Computed values

β-carborundum, Y atom occupying a C lattice site, 1×10²⁰ cm⁻³ defects in the +3 charge state, Y displaced from the lattice site on relaxation, without phonon–carrier scattering; PBEsol (partly with r²SCAN force constants) + T-matrix and Boltzmann transport (remark: the same calculation in r2SCAN missed its lab check on dopants that give free carriers; the defect's scattering is probably a little low; from a small supercell, whose images affect the defect strongly); average inverse relaxation time for phonon-defect scattering at 2 THz 3.3 ns⁻¹; average inverse relaxation time for phonon-defect scattering at 3 THz 500 ns⁻¹; average inverse relaxation time for phonon-defect scattering at 4 THz 56 ns⁻¹; average inverse relaxation time for phonon-defect scattering at 6 THz 130 ns⁻¹; average inverse relaxation time for phonon-defect scattering at 8 THz 200 ns⁻¹; average inverse relaxation time for phonon-defect scattering at 12 THz 190 ns⁻¹